We ran PET-OMat-S (machine-learned potential) on InGa5NSb5 (Pmm2, No. 25) and found that its lowest optical phonon at the zone centre (negative if imaginary) is -127.6 cm⁻¹. We ran MACE-MPA-0 (machine-learned potential) on In3PAs2 (Imm2, No. 44) and found that its bulk modulus is 59 GPa. When SbB2As3 (P-6m2) is calculated with PET-OMat-S (machine-learned potential) (remark: doubtful: it includes the strain energy of another functional's geometry), the formation energy is 0.43 eV/atom. In the lab, HfO2 (phase not stated) at ambient pressure shows a smallest direct gap of 5.9 eV. We ran HSE06@PBE on HfO2 (P6422) (at 1 GPa) (remark: doubtful: the cell's symmetry or starting geometry may have kept it from a lower structure) and found that its calculated smallest direct gap is 6.100 eV. We ran LDA on La2GaScO6 (P4/mmm, No. 123) and found that its formation energy is -3.41 eV/atom. We ran PBEsol on Li2Pt (P6_3/mmc, No. 194) and found that its calculated band gap is 0.00 eV. When a freestanding sheet of tungsten disulfide (uniaxially strained by +1.5% along a shortest lattice vector) is calculated with rSCAN, the work function is 5.96 eV. We ran MACE-MPA-0 (machine-learned potential) on HfSnSi2O8 (I-4m2) and found that its bulk modulus is 205 GPa. We ran PBE on HfZrMo4 (F-43m, No. 216) (-3% strain applied along the [001] axis) and found that its density is 10.00 g/cm³, its mean distance to the nearest neighbour is 2.798 Å, its shortest distance from Hf to its first shell of neighbours is 3.075 Å, its longest distance from Hf to its first shell of neighbours is 3.279 Å and its mean transverse strain is 1.151 %. We ran r2SCAN on HfTaC2 (P4/mmm, No. 123) and found that its elastic constant C13 is 133.1 GPa, its elastic constant C33 is 616.2 GPa and its elastic constant C44 is 201.2 GPa. When Cd4PTe2Br (Pmm2) is calculated with PW91 (remark: without LO-TO splitting), the highest zone-center phonon frequency is 319 cm-1. When berlinite (aluminum phosphate) (-1.5% strain applied along the [11-20] axis) is calculated with HSE06@PBE, the calculated smallest direct gap is 7.730 eV.